Crystal & Case & Functional & Remark & Quadrupolar coupling constant of ⁹¹Zr [MHz] & N↑ − N↓ in the atom's Voronoi cell [electrons] \\
\hline
baddeleyite (zirconium(IV) oxide) & Cl$_{O}$, charge +2, spin 1/2, on the O site with 3 Zr at a mean 2.09 Å, about C1 symmetry, nucleus: Zr with 7 O at 2.06 to 2.30 Å and 1 Cl at 2.95 Å, 2.19 Å from the atom with the most spin & r2SCAN on HSE06 geometries & this charge is never the stable one & -31.7 & -0.010 \\